{"compound": "KBa2BiI2", "space_group": "R-3m", "system": "neutral I vacancy", "method": "r²SCAN+rVV10", "change of the net moment by a vacancy [μB]": 1}